When tetragonal SnAg6Sb (P4/mmm, #123) is calculated with r2SCAN, the density of states within about 0.4 eV of the Fermi level is 0.265 states/eV per atom.
We ran r2SCAN on the orthorhombic Ni3Cs2Te4 (110) surface (Fmmm, #69) (8.5 Å film) and found that its work function is 3.54 eV.